DFT results

crystal	space group	system	method	density of states within about 0.2 eV of the Fermi level [states/eV per atom]	energy relative to the unstrained cell [meV/atom]	mean in-plane stress, positive in tension [GPa]
6R-tantalum disulfide	R3m	-1.5% biaxial strain in the (0001) plane	r²SCAN+D3(BJ)	0.533	7.264	-4.065